{"formula": "amorphous form of InGaZnO4", "case": "Zn atom (neighbours O at 1.95, 1.95, 1.98 and 2.00 Å; nearest metal Zn at 2.93 Å; 4.25 Å from the defect) at an O vacancy (charge +1; the missing O was bonded to 2 Ga and 2 Zn; nearest metals Ga at 1.6 Å, Zn at 1.9 Å, Zn at 2.4 Å, Ga at 2.4 Å and Zn at 3.5 Å)", "xc": "HSE06 on r²SCAN geometries", "remark": "not checked against measurements; a learned potential made the glass; the isotropic part lacks core polarization; this form is never the stable one in HSE06", "isotropic ⁶⁷Zn hyperfine coupling [MHz]": 10.1, "principal ⁶⁷Zn hyperfine value (smallest in size) [MHz]": 9.0, "principal ⁶⁷Zn hyperfine value (middle in size) [MHz]": 9.4, "principal ⁶⁷Zn hyperfine value (largest in size) [MHz]": 11.8}